- ligand redistribution WBr₅(g) + Si₂H₆(g) → WHBr₄(g) + SiH₃SiH₂Br(g): PW6B95-D3(BJ)//ωB97X-D3(BJ) (remark: not checked against measurements; strong spin-orbit coupling is left out) activation enthalpy at 298 K relative to the separated reactants on the doublet surface 36.5 kJ mol⁻¹
- ligand redistribution CrO₂Cl₂(g) + AlH₃(g) → CrH(O)₂Cl(g) + AlH₂Cl(g): PBE0-D3(BJ)//ωB97X-D3(BJ) (remark: not checked against measurements) activation enthalpy at 298 K relative to the separated reactants on the singlet surface -20.7 kJ mol⁻¹
- gas-phase reaction MoOF4 + Si(NH2)4 → MoO(NHSi(NH2)3)F3 + HF, second reactant: a molecular model of an amino group; surface modeled: silicon nitride: PW6B95-D3(BJ)//ωB97X-D3(BJ) (remark: not checked against measurements; part of the path wasn't followed, so the barrier may be higher) activation enthalpy at 298 K relative to the separated reactants on the singlet surface 19.3 kJ mol⁻¹
- gas-phase conversion of SiCl(CH₃)₃ to SiCl(CH₃)₂(OCH₃) via protonolysis by CH₃OH with release of CH₄: ωB97M-V//ωB97X-D3(BJ) (remark: this method missed its lab check on activation energies) activation enthalpy at 298 K relative to the separated reactants on the singlet surface 154.9 kJ mol⁻¹
- gas-phase reaction HfEt4 + H2O → HfEt3(OH) + C2H6: r2SCAN-D4//PBE0-D3(BJ) (remark: not checked against measurements; the reactants first form a complex; the barrier from the reactants' complex may be much higher) single-step enthalpy of the transition state relative to separated reactants at 298 K -29.5 kJ mol⁻¹
- gas-phase oxidative addition Ru(chd)(CO)2 + NH3 → RuH(NH2)(chd)(CO)2, chd: 1,3-cyclohexadiene: PBE0-D3(BJ)//ωB97X-D3(BJ) (remark: the same calculation in ωB97M-V missed its lab check on activation energies; part of the path wasn't followed, so the barrier may be higher) activation enthalpy at 298 K relative to the separated reactants on the singlet surface 96.4 kJ mol⁻¹
- the gas-phase reaction ZnH(SiH3) → Zn + SiH4: PBE0-D3(BJ) (remark: not checked against measurements) enthalpy of activation at 298 K (one step) 253.9 kJ mol⁻¹, entropy change from reactants to transition state at 298 K and 1 bar, one step 10 J/(mol K)
- the gas-phase reaction Zn(OtBu)2 → Zn(OH)(OtBu) + Me2C=CH2: ωB97M-V//PBE0-D3(BJ) (remark: not checked against measurements) enthalpy of activation at 298 K (one step) 249.5 kJ mol⁻¹, ΔG‡ (298 K, 1 bar), one step 244 kJ mol⁻¹, ΔG‡ (500 K, 1 bar), one step 241 kJ mol⁻¹, ΔG‡ (700 K, 1 bar), one step 237 kJ mol⁻¹